Calculated properties

crystal	symmetry	functional	result
NdSb$_{2}$	Cmce	r2SCAN meta-GGA	λ$_{ep}$⟨(ħω)²⟩ 44 meV²; Allen-Dynes logarithmic average frequency ω$_{ln}$ calculated with the r2SCAN functional 9.9 meV
LaCu$_{4}$P$_{3}$	P4/nmm	r2SCAN meta-GGA	λ$_{ep}$⟨(ħω)²⟩ 121 meV²; ω$_{log}$ (r2SCAN, with any SOC correction) 17.2 meV
TiAl$_{3}$	I4/mmm	r2SCAN meta-GGA	λ$_{ep}$⟨(ħω)²⟩ 158 meV²; ω$_{log}$ (r2SCAN, with any SOC correction) 30.5 meV